Computed values

When Sb<sub>2</sub>Te<sub>5</sub> (R-3m) is calculated with optB86b-vdW, the formation energy is -0.01 eV atom⁻¹. We ran r2SCAN on molybdenum difluoride dioxide (MoO<sub>2</sub>F<sub>2</sub>) (R3c) and found that its formation energy is -2.40 eV atom⁻¹. When MoO2F2 (phase not stated) is measured, the formation enthalpy is -1200 kJ/mol (298 K). We ran r2SCAN+rVV10 on NaSc₂ZrO₂N₂ (R3̄m) and found that its formation energy is -2.66 eV atom⁻¹. We ran r2SCAN+U on Cs<sub>4</sub>BiFeO<sub>6</sub> (Pmmn) and found that its formation energy is -1.53 eV atom⁻¹.